According to optB88-vdW//rev-vdW-DF2, the reaction cyclo[CH(O)CHCHCHCH]* + O* → cyclo[CCHCH(O)CHCH]* + OH* on Rh(100) (remark: the same calculation in rev-vdW-DF2 missed its lab check) has a barrier height from the separately adsorbed reactants of 1.52 eV.

At the rev-vdW-DF2 level, Ru(C2H5)F4* + H* -> RuF4* + C2H6* on Al/Ru-terminated RuAl (110) (remark: this method missed its lab check; only an estimate, as no saddle converged) shows a barrier height from the separately adsorbed reactants of 2.01 eV.

At the optB88-vdW//rev-vdW-DF2 level, the reaction acac* + NH3* → Hacac* + NH2* on Ir(100) (Hacac: acetylacetone (enol), acac: acetylacetonate) (remark: the same calculation in rev-vdW-DF2 missed its lab check) shows a barrier height from the separately adsorbed reactants of 0.97 eV.

At the optB88-vdW//rev-vdW-DF2 level, the reaction Ru(EtCp)(dmpd)* + O* → Ru(dmpd)* + cyclo[C(CH2CH3)(O)CHCHCHCH]* on Ru(10-15) precovered with 5.9 O per nm² (1.69 nm² cell, dmpd: 2,4-dimethylpentadienyl) (remark: the same calculation in rev-vdW-DF2 missed its lab check on clean surfaces' barriers; the layer rearranges into a higher form than its reference, and a lower one may exist; the barrier may be far too high, as the path may not begin at the reactant's lowest pose; the search may have missed a lower arrangement of the layer; the barrier may be too low, as DFT didn't follow the whole path; DFT didn't follow the whole path; the saddle is mainly another motion than the bond's breaking) shows a barrier height from the separately adsorbed reactants of 3.33 eV.